Simulation summary

We ran PBE+D3(BJ) on W<sub>3</sub>S<sub>5</sub>Se (Cm, No. 8) (remark: doubtful) and found that its average electronic part of the relative permittivity is 12.01 and its n<sub>avg</sub> (long-wavelength limit, mean over directions) is 3.466.
We ran PBE on InBN2 (P3m1) (remark: doubtful) and found that its average electronic part of the relative permittivity is 8.340 and its n<sub>avg</sub> (long-wavelength limit, mean over directions) is 2.888.
When rock salt CaS (Fm-3m, No. 225) is calculated with revPBE+D3(BJ), the average electronic part of the relative permittivity is 5.052, the n<sub>avg</sub> (long-wavelength limit, mean over directions) is 2.248 and the birefringence Δn (n<sub>e</sub> − n<sub>o</sub>) is 0.000.
We ran PBE on ordered BaZr<sub>0.5</sub>Ti<sub>0.5</sub>O<sub>3</sub> (Fm-3m, No. 225) and found that its average electronic part of the relative permittivity is 5.637, its n<sub>avg</sub> (long-wavelength limit, mean over directions) is 2.374 and its birefringence Δn (n<sub>e</sub> − n<sub>o</sub>) is 0.000.
We ran PBE on Sc2InN3 (P-3m1) (on the lattice of Sc2GaN3) and found that its average electronic part of the relative permittivity is 9.158, its n<sub>avg</sub> (long-wavelength limit, mean over directions) is 3.026 and its birefringence Δn (n<sub>e</sub> − n<sub>o</sub>) is -0.109.
When rock salt AgCl (Fm-3m, No. 225) (started as P21/m) is calculated with r2SCAN, the average electronic part of the relative permittivity is 4.523, the n<sub>avg</sub> (long-wavelength limit, mean over directions) is 2.127 and the birefringence Δn (n<sub>e</sub> − n<sub>o</sub>) is 0.000. In experiments on it, the electronic permittivity is 3.97 (low temperature) and the refractive index is 2.07 (printed as n_e).
When lithium bromide (LiBr) (Fm-3m, No. 225) (on the lattice of LiCl) is calculated with PBEsol, the average electronic part of the relative permittivity is 3.988, the n<sub>avg</sub> (long-wavelength limit, mean over directions) is 1.997 and the birefringence Δn (n<sub>e</sub> − n<sub>o</sub>) is 0.000. When unstrained LiBr (NaCl structure, Fm-3m) is measured, the electronic permittivity is 3.16 (290 K). When unstrained LiBr (cubic, Fm-3m) is measured, the refractive index is 1.784 (at 589 nm).
When Ca2ZnN2 (I4/mmm) (on the lattice of Sr2ZnN2) is calculated with PBEsol (remark: doubtful), the average electronic part of the relative permittivity is 6.231 and the n<sub>avg</sub> (long-wavelength limit, mean over directions) is 2.496.
We ran PBEsol on NaPF<sub>6</sub> (Fm-3m, No. 225) and found that its average electronic part of the relative permittivity is 1.679, its n<sub>avg</sub> (long-wavelength limit, mean over directions) is 1.296 and its birefringence Δn (n<sub>e</sub> − n<sub>o</sub>) is 0.000.
We ran PBE on YInN2 (R-3m) and found that its average electronic part of the relative permittivity is 8.687.
When ordered Ta<sub>0.5</sub>Nb<sub>0.5</sub>N (Imm2, No. 44) is calculated with PBEsol (remark: doubtful), the average electronic part of the relative permittivity is 22.79 and the n<sub>avg</sub> (long-wavelength limit, mean over directions) is 4.773.
When Tl<sub>3</sub>AsSe<sub>3</sub> (R3m, No. 160) (+2% biaxial strain in the (10-10) plane) is calculated with r2SCAN (remark: doubtful), the average electronic part of the relative permittivity is 9.314 and the n<sub>avg</sub> (long-wavelength limit, mean over directions) is 3.052. As measured, unstrained Tl3AsSe3 (R3m) has a refractive index of 3.15 (single crystal, at 3390 nm, light polarisation listed as perpendicular, [100] acoustic wave).